Calculated properties

initially bare Si(111), with adatoms and rest atoms (2×2), after adsorbing 7.8 Br per nm², removal of one surface atom as SiBr2(g), 1.53 nm² cell
functional: r2SCAN+rVV10
remark: not checked against measurements; a rebuilt layer, which a real surface needn't reach; an upper bound
removal energy at the easiest site found, with any ligands taken from the surface: 3.95 eV

initially bare 4H-SiC(11-20), after adsorbing 0.9 S per nm², removal of one surface atom as Si(g), 1.07 nm² cell
functional: r2SCAN+rVV10
remark: not checked against measurements; an upper bound
removal energy at the easiest site found, with any ligands taken from the surface: 8.01 eV

Ge(100)-(2×1):H,OH (one OH and one H per dimer, every OH on the same side of the row) after substituting F for 1.6 OH per nm², removal of one surface atom as GeF2(g), 1.28 nm² surface cell
functional: RPBE//r2SCAN+rVV10
remark: not checked against measurements; an upper bound
removal energy at the easiest site found, with any ligands taken from the surface: 2.17 eV